According to hybrid DFT (HSE06), the Ti_Ru (q = 0) defect in orthorhombic RuTi2 (Cmcm, orthorhombic) (in the titanium-rich limit, using a cell of 36 atoms) (remark: doubtful: it includes the strain energy of another functional's geometry) has a defect formation energy of 0.59 eV. According to r²SCAN+D3(BJ), the Cu_i (q = 0) defect in monoclinic TaHf4Se10 (C2/m, monoclinic) (relative to the pure elements, supercell of 30 atoms) (remark: doubtful: the cells may differ in a second way, such as a distortion that only some of them made, so their differences needn't come from the stated change) has a defect formation energy of 0.45 eV. At the hybrid DFT (HSE06) level, the Ag_W (q = 0) defect (4-fold site) in monoclinic W2AgYO8 (C2/m, monoclinic) (relative to the pure elements, supercell of 24 atoms) (remark: doubtful: it includes the strain energy of another functional's geometry) shows a defect formation energy of 13.94 eV. According to DFT (PBEsol), the Nb_i (q = 0) defect in trigonal NbTaTi2C2 (P3m1, trigonal) (relative to the pure elements, supercell of 48 atoms) has a defect formation energy of 3.48 eV. According to MACE-MPA-0 (machine-learned potential), a neutral W vacancy in NbW2Mo3 (Cmmm) (36-atom cell, from the pure elements) has a defect formation energy of 3.46 eV. At the PET-OMat-S+D3(BJ) (machine-learned potential) level, a neutral Li vacancy in K2Li2SSe (P4mm) (24-atom cell, from the pure elements) shows a defect formation energy of 2.92 eV. According to DFT (r2SCAN), the V_Nd (q = 0) defect in tetragonal IrNdSi3 (I4mm, tetragonal) (relative to the pure elements, supercell of 25 atoms) has a defect formation energy of 4.69 eV. According to TM, the V_Te (q = 0) defect (site 3 of 4) in monoclinic ZnBeTe2 (Cm, monoclinic) (relative to the pure elements, supercell of 32 atoms) (remark: doubtful: it includes the strain energy of another functional's geometry) has a defect formation energy of 3.33 eV. At the hybrid DFT (HSE06) level, a neutral Cu vacancy (8-fold site) in MgLa2Cu3Zn4 (P-4m2) (30-atom cell, from the pure elements) (remark: doubtful: it includes the strain energy of another functional's geometry) shows a defect formation energy of 0.88 eV. At the SCAN+rVV10 level, the C_i (q = 0) defect in tetragonal PtCoMo6 (P4/mmm, tetragonal) (relative to the pure elements, supercell of 32 atoms) (remark: doubtful: it includes the strain energy of another functional's geometry) shows a defect formation energy of -0.74 eV. At the DFT (PBEsol) level, a neutral S vacancy in Y8GeSe3S3 (R-3m) (30-atom cell, from the pure elements) shows a defect formation energy of 4.65 eV. According to r²SCAN+SOC, the V_Ga (q = 0) defect in monoclinic GaIn2Mg5 (C2/m, monoclinic) (relative to the pure elements, supercell of 32 atoms) (remark: doubtful: it includes the strain energy of another functional's geometry) has a defect formation energy of 1.53 eV. According to DFT (r2SCAN), the N_i (q = 0) defect in orthorhombic Zr5Si2As (Fmmm, orthorhombic) (relative to the pure elements, supercell of 32 atoms) has a defect formation energy of -2.64 eV. At the r²SCAN+D3(BJ) level, the Vac_V (q = 0) defect (site 3 of 3) in tetragonal NbTa2V3C6 (P4mm, tetragonal) (relative to the pure elements, supercell of 48 atoms) shows a defect formation energy of 4.61 eV. According to DFT (LDA), the V_Se (q = 0) defect (5-fold site) in monoclinic potassium pentaselenide (C2/m, monoclinic) (in the potassium-rich limit, using a cell of 28 atoms) (remark: doubtful: it includes the strain energy of another functional's geometry) has a defect formation energy of 0.00 eV. At the r²SCAN+SOC level, the V_Se (q = 0) defect in monoclinic Hg3S2Se (Cm, monoclinic) (relative to the pure elements, supercell of 36 atoms) (remark: doubtful: it includes the strain energy of another functional's geometry) shows a defect formation energy of 1.67 eV. According to DFT (r2SCAN), the Sb_Ga (q = 0) defect (site 5 of 5) in triclinic Al2Ga5As4Sb3 (P1, triclinic) (relative to the pure elements, supercell of 42 atoms) has a defect formation energy of 2.17 eV. At the hybrid DFT (HSE06) level, a neutral Mo-on-Ti antisite in TiMo2TaSi4 (Pmm2) (32-atom cell, from the pure elements) (remark: doubtful: it includes the strain energy of another functional's geometry) shows a defect formation energy of 1.14 eV. At the DFT (r2SCAN) level, the La_Ba (q = 0) defect in orthorhombic La2BaO4 (Cmcm, orthorhombic) (relative to the pure elements, supercell of 28 atoms) shows a defect formation energy of -0.09 eV. At the DFT (r2SCAN) level, the Mo_V (q = 0) defect in rhombohedral MoV3Ta2 (R-3m, rhombohedral) (relative to the pure elements, supercell of 24 atoms) shows a defect formation energy of 0.10 eV. According to PET-OMat-S (machine-learned potential), the V_Si (q = 0) defect in monoclinic SnCdSiO5 (C2/c, monoclinic) (relative to the pure elements, supercell of 48 atoms) has a defect formation energy of 11.89 eV. At the DFT (PBEsol) level, a neutral Ge vacancy in La3AgAl3Ge2 (P31m) (27-atom cell, from the pure elements) shows a defect formation energy of 1.96 eV. At the DFT (PBEsol) level, the La_Sb (q = 0) defect in monoclinic LaNa2SbTe4 (P2/m, monoclinic) (relative to the pure elements, supercell of 32 atoms) shows a defect formation energy of -3.80 eV. According to DFT (PBEsol), the V_Ge (q = 0) defect (8-fold site) in tetragonal Zn4CaGe3 (P4/mmm, tetragonal) (relative to the pure elements, supercell of 32 atoms) (remark: doubtful) has a defect formation energy of 0.24 eV. According to MACE-MPA-0 (machine-learned potential), the Sn_Te (q = 0) defect (next to 2 Ca, 3 Sn and 1 Sr) in monoclinic Sn2CaSrTe4 (P2/m, monoclinic) (relative to the pure elements, supercell of 32 atoms) has a defect formation energy of 1.98 eV. According to DFT (PBEsol), the V_Sc (q = 0) defect (site 2 of 4) in rhombohedral ScYN2 (R3m, rhombohedral) (relative to the pure elements, supercell of 48 atoms) (remark: doubtful: it relaxed to a cell whose proportions differ from the given one's by over 8%) has a defect formation energy of 9.57 eV. At the DFT (r2SCAN) level, the V_Cr (q = 0) defect in cubic Cr4WHf (F-43m, cubic) (relative to the pure elements, supercell of 24 atoms) shows a defect formation energy of 2.61 eV. According to r²SCAN+D3(BJ), the V_O (q = 0) defect (next to 1 Ag, 2 Pt and 1 Sc) in orthorhombic PtAgScO4 (Imma, orthorhombic) (relative to the pure elements, supercell of 28 atoms) has a defect formation energy of 2.47 eV. According to DFT (r2SCAN), the Ge_Al (q = 0) defect (4-fold site) in rhombohedral Al4AgLaGe2 (R-3m, rhombohedral) (relative to the pure elements, supercell of 32 atoms) has a defect formation energy of 1.14 eV. At the OFR2 level, the Mo_W (q = 0) defect (site 2 of 3) in orthorhombic Mo6W5Ta (Immm, orthorhombic) (relative to the pure elements, supercell of 24 atoms) (remark: doubtful: it includes the strain energy of another functional's geometry) shows a defect formation energy of 0.02 eV. At the SevenNet-0 (machine-learned potential) level, a neutral Fe vacancy (site 1 of 2) in Fe6AlGe (P-6m2) (24-atom cell, from the pure elements) shows a defect formation energy of 1.05 eV. At the DFT (r2SCAN) level, the Au_i (q = 0) defect in monoclinic BiAu2In (Pm, monoclinic) (relative to the pure elements, supercell of 24 atoms) shows a defect formation energy of 0.68 eV.